First-principles data

1. BAs (space group F-43m) doped with Si to 2.3×10²¹ cm⁻³ (6.25% substitution of B), periodic array of neutral dopants, at the undoped r2SCAN lattice, no spin-orbit coupling: LAK on r2SCAN geometries (remark: the same calculation in HSE06 missed its lab check) calculated change in the band gap (undoped host with as many electrons in jellium) -0.019 eV, optical effective mass (undoped host with as many electrons in jellium) 0.419 m_e, unscreened plasma energy (undoped host with as many electrons in jellium) 2.74 eV
2. InGaZnO4, recoiling O atom, layered, Ga/Zn-ordered structure, axes b < a < c, bonded to 3 In and 1 Zn, 182-atom cell at 0 K, kicked about 3° off [010], 43° from pointing at a bonded neighbour, on a line that passes 0.2 Å from the O atom 3.3 Å ahead, one trajectory after a recoil of 14.3 eV: r2SCAN molecular dynamics number of vacant Ga sites left 0.00, number of vacant In sites left 0.00, number of vacant O sites left 1, number of vacant Zn sites left 0.00, number of atoms left out of place (interstitial, shifted or on another element's site) 2, number of atoms that took a like atom's site 0.00
3. HCHO adsorbed on CH₃-precovered Ru(0001) with 5.9 CH₃ per nm², 1.02 nm² cell: optB88-vdW//rev-vdW-DF2 (remark: the same calculation in rev-vdW-DF2 missed its lab check on clean surfaces) adsorption energy (negative if bound) -1.24 eV, change in adsorption energy from the clean surface (positive if weaker) 0.12 eV
4. ligand dissociation step Al(N(CH₃)₂)Cl_ads → AlCl_ads + N(CH₃)₂_ads on the Al-terminated Ni₂Al₃(101̄1) slab: rev-vdW-DF2 (remark: this method puts whole depositions too far uphill) reaction energy (each species adsorbed separately) -0.18 eV
5. interstitial B atom beneath the Mo(111) surface, 1.9 B atoms/nm², most stable site up to 2.15 Å deep: r2SCAN+rVV10 on rescaled rev-vdW-DF2 geometries (remark: the same calculation in rev-vdW-DF2 missed its lab check on pure metals; a host atom moved far off its site) absorption energy (B taken from gaseous BH3 minus 3/2 H2, negative if exothermic) -0.17 eV, energy relative to B on the surface 1.05 eV
6. surface reaction CHCHC* → CHC* + CH* on η2 CuAl(001) (Al/Cu termination, b < c < a setting): optB88-vdW//rev-vdW-DF2 (remark: the same calculation in rev-vdW-DF2 missed its lab check; the surface itself rearranges; a much lower path may exist) activation barrier from the adsorbed reactant 1.58 eV
7. amorphous In-Ga-Zn oxide (In:Ga:Zn = 2:1:2), O atom (bonded to 1 In, 1 Ga and 1 Zn; 3.03 Å from the defect) at interstitial H (charge +1; as a hydroxyl; nearest metals Ga at 2.4 Å, Zn at 2.4 Å, Ga at 2.9 Å, Zn at 3.0 Å and In at 3.3 Å): HSE06 on r2SCAN geometries (remark: such values missed their lab check; a learned potential made the glass) quadrupole coupling C_Q of ¹⁷O -3.72 MHz
8. silicon carbide [P6₃mc, hexagonal], N replacing Si at an edge-type threading dislocation with an a-type Burgers vector, 4H polytype, Burgers vector 1/3⟨11-20⟩, line along [0001], glide plane (1-100), lowest core structure found, one defect per 10.1 Å of line: dielectric-dependent r2SCAN hybrid on r2SCAN geometries (remark: the same calculation in r2SCAN missed its lab check in Si; may not be converged with the cell's size; a better reconstructed core would probably bind less) binding energy to the dislocation (positive if they attract, charge +1) 5.72 eV